First-principles data

Formula	Space group	Case	Theory	Remark	EA [eV]
ordered Al0.5Ga0.5Se	-	sheet	PBE	doubtful	3.6
Na3As-type Rb3As	P63/mmc	(0001) surface, 5.4 Å film	PBE	-	1.9
Na3Bi	Fm-3m	(110) slab, 16.1 Å film	r2SCAN+rVV10	-	3.3
HfSSe	P3m1	sheet, 2 layers	LDA	doubtful	5.3